SiO2 (silica) (Pna2_1, #33), V_O⁰ defect (site 1 of 2), O-rich case, periodic cell with 24 atoms
functional: SevenNet-0 (machine-learned potential)
formation enthalpy: 5.21 eV

BaZrO3 (Cmmm), neutral Zr vacancy, under +0.8% of biaxial strain in the (110) plane, 30-atom cell, from the pure elements
functional: DFT-PBE
formation enthalpy: 16.03 eV

Y2Sc3InN6 (Cm), neutral Y vacancy (site 1 of 2), 24-atom cell, from the pure elements
functional: PET-OMat-S (machine-learned potential)
formation enthalpy: 8.32 eV

ThPt2Si2 (Immm), neutral Si-on-Pt antisite, under -1.2% of biaxial strain in the (100) plane, 25-atom cell, from the pure elements
functional: DFT-PBEsol
formation enthalpy: 1.60 eV

BiSbTe3 (R3m, #160), V_Sb⁰ defect, 35-atom supercell, elemental reference states
functional: PBE+D3(BJ)
formation enthalpy: 1.88 eV

Pb3Ti2SnO9 (Pm, #6), V_Pb⁰ defect (site 3 of 3), 30-atom supercell, elemental reference states
functional: DFT-PBE
formation enthalpy: 3.82 eV

ordered GaTe0.5Se0.5 (P-6m2, #187), H_i⁰ defect, 32-atom supercell, elemental reference states
functional: DFT (LDA)
remark: doubtful: it includes the strain energy of another functional's geometry
formation enthalpy: 1.08 eV

Hf2NbTi3C6 (C2/m, #12), V_Ti⁰ defect (site 2 of 2), 24-atom supercell, elemental reference states
functional: DFT-PBEsol
remark: doubtful: it includes the strain energy of another functional's geometry
formation enthalpy: 8.88 eV

ScTaFe3Pt3 (P-4m2, #115), Fe_Pt⁰ defect (next to 4 Fe, 4 Pt and 4 Sc), 32-atom supercell at -1% equibiaxial strain parallel to (001), pure elements as reservoirs
functional: PET-OMat-S (machine-learned potential)
formation enthalpy: 1.79 eV

ordered Si1.5Ge0.5C (P2_1, #4), Li_i⁰ defect, 24-atom supercell, elemental reference states
functional: DFT-PBEsol
formation enthalpy: 1.17 eV

α-Si3N4 (P31c), neutral Si vacancy (site 2 of 2), 28-atom cell, N-rich
functional: MACE-MPA-0 (machine-learned potential)
formation enthalpy: 8.79 eV

HAlSe2 (Pnma, #62), V_H⁰ defect, 32-atom supercell, elemental reference states
functional: PBE+D3(BJ)
remark: doubtful: it includes the strain energy of another functional's geometry
formation enthalpy: 0.87 eV

rock-salt ZrN (Fm-3m), neutral N interstitial, 32-atom cell, Zr-rich
functional: DFT-PBE
remark: doubtful: it includes the strain energy of another functional's geometry
formation enthalpy: 7.07 eV

ordered Mg0.5Zn0.5O (Cm, #8), V_Mg⁰ defect, 32-atom supercell at -2% equibiaxial strain parallel to (10-10), pure elements as reservoirs
functional: SCAN
remark: doubtful: it includes the strain energy of another functional's geometry
formation enthalpy: 9.09 eV

niobium iron antimonide half-Heusler, Sb_Fe⁰ defect, 24-atom supercell, elemental reference states
functional: PET-OMat-S (machine-learned potential)
formation enthalpy: 7.13 eV

Ru5Ir (R32, #155), V_Ir⁰ defect, Ir-rich case, periodic cell with 24 atoms
functional: DFT-r2SCAN
formation enthalpy: 3.08 eV